Formula & Case & Method & Shortest bond length from As to the ligand's O [Å] & Longest bond length from As to the ligand's O [Å] & Bond length from As to oxo [Å] & Bond length from As to hydroxide [Å] \\
\hline
[AsO2(HO2)2(OH)]²⁻ anion in water & trigonal bipyramidal, singlet, ligand bound by 2 O, protonated at O ×2; ligand, in any protonation state: peroxide & B3LYP-D4/C-PCM with no outer waters & 1.942 & 1.971 & 1.689 & 1.810 \\